Computed values

formula, space group, case, method, remark, result
CoSe, P63/mmc, "(11-20) surface, 3.5 Å film", DFT (PBE), -, D(E) averaged from about 0.4 eV below to about 0.4 eV above EF 0.761 states/eV per atom
ordered Cd0.5Zn0.5Se0.5Te0.5(11-20), R3m, 8.6 Å slab, r2SCAN meta-GGA, -, CBM depth below vacuum 3.82 eV
zincblende ZnSe, -, "neutral H interstitial, 32-atom supercell, Zn-rich conditions", PET-OMat-S+D3(BJ) (machine-learned potential), -, defect formation enthalpy ΔHf 1.77 eV
ordered PdGe0.5Si0.5, Pmc2_1, -, r2SCAN meta-GGA, -, D(E) averaged from about 0.4 eV below to about 0.4 eV above EF 0.261 states/eV per atom
B1 ZrN, -, "substitutional S on the N site, substituted fraction x = 1/16", DFT (PBE), doubtful: it includes the strain energy of another functional's geometry, energy of substitution 2.42 eV
MoSeTe, P2_1/m, -, PBE+D3(BJ), -, D(E) averaged from about 0.4 eV below to about 0.4 eV above EF 0.350 states/eV per atom
GaBP2, R3m, -, DFT-LDA, doubtful: the gap is so narrow that the bands may be inverted, electron effective mass m* 0.31 mₑ
ScY3Si6N8O6, Cm, -, DFT (PBEsol), -, orientationally averaged effective hole mass (harmonic average) 1.496 mₑ